Simulation summary

compound & space group & method & density [g/cm³] & energy above competing phases [meV/atom] \\
\hline
TmAgS2 & I41md, #109 & DFT (r2SCAN) & 6.66 & 18 \\